DFT results

- orthorhombic CdZn2Te3 (#20): DFT (LDA) (remark: doubtful: it includes the strain energy of another functional's geometry) formation energy -0.21 eV atom⁻¹
- trigonal PdAuCoSn2 (#156): DFT-r2SCAN formation energy -0.07 eV atom⁻¹
- orthorhombic AgSbSe (#62): PET-MAD-S 1.6 (machine-learned potential) formation energy -0.12 eV atom⁻¹
- hexagonal ZnV4GaC2 (#187): N12 formation energy -0.52 eV atom⁻¹
- monoclinic VNbAs2P2 (#8): DFT-r2SCAN formation energy -0.57 eV atom⁻¹
- tetragonal KRb3Ag4Se4 (#107): DFT-PBEsol formation energy -0.63 eV atom⁻¹
- rhombohedral La2MnNiO6 (#148): DFT-r2SCAN formation energy -2.84 eV atom⁻¹
- cubic TaSi (#198): SCAN formation energy -0.40 eV atom⁻¹
- monoclinic indium orthotantalate: DFT (LDA) formation energy -2.73 eV atom⁻¹
- monoclinic MgAuZn (#6): DFT-PBEsol formation energy -0.32 eV atom⁻¹
- tetragonal Ti4NbCo (#123): DFT (LDA) (remark: doubtful: it includes the strain energy of another functional's geometry) formation energy -0.08 eV atom⁻¹
- orthorhombic SrCaZnGa (#38): DFT-r2SCAN formation energy -0.34 eV atom⁻¹
- Al2PAs (Pmc21): DFT-r2SCAN formation energy -0.68 eV atom⁻¹
- orthorhombic Lu2S2BrI (#25): r²SCAN+D4 formation energy -2.27 eV atom⁻¹
- half-Heusler HfRhAs: DFT-PBEsol formation energy -0.98 eV atom⁻¹
- rhombohedral Ti2Zn2C (#166): DFT-PBEsol formation energy -0.46 eV atom⁻¹
- tetragonal PoAlGaS4 (#82): BLYP (remark: doubtful: it includes the strain energy of another functional's geometry) formation energy -0.67 eV atom⁻¹
- triclinic CuAgHgSiSeTe3 (#1): DFT-HSE06 formation energy -0.26 eV atom⁻¹
- tetragonal Na3H2At (#139): DFT-PBEsol formation energy -0.53 eV atom⁻¹
- BaAgGa3 (I4mm): PET-OMAD-S (machine-learned potential) formation energy -0.39 eV atom⁻¹
- Y2ZnIn (Amm2): rev-vdW-DF2 (remark: doubtful: it includes the strain energy of another functional's geometry) formation energy -0.41 eV atom⁻¹
- orthorhombic GaAlNAs (#17): DFT (LDA) (remark: doubtful: it includes the strain energy of another functional's geometry) formation energy -0.57 eV atom⁻¹
- InGaSb2 (P3m1): DFT-HSE06 formation energy -0.20 eV atom⁻¹
- In5NP3As (R3m): DFT-PBEsol formation energy -0.05 eV atom⁻¹
- monoclinic Ag4Au4Se3S (#8): DFT-r2SCAN formation energy -0.10 eV atom⁻¹
- tetragonal NbRuRhAl (#99): WC (remark: doubtful: it includes the strain energy of another functional's geometry) formation energy -0.61 eV atom⁻¹
- trigonal RbPbTlBr6 (#149): DFT-PBEsol formation energy -1.04 eV atom⁻¹
- tetragonal ZrRuZn2 (#123): AM05 formation energy -0.23 eV atom⁻¹
- rhombohedral Sn4Ge3Pb3 (#160): rev-vdW-DF2 formation energy 0.15 eV atom⁻¹
- hexagonal BaCuSn (#194): DFT (LDA) formation energy -0.39 eV atom⁻¹
- tetragonal Na2MnSnTe4 (#81): DFT-PBEsol formation energy -0.36 eV atom⁻¹
- rhombohedral Hf2Cr3Mn (#166): DFT-HSE06 (remark: doubtful: the reference from which the result counts may be unsound) formation energy 0.78 eV atom⁻¹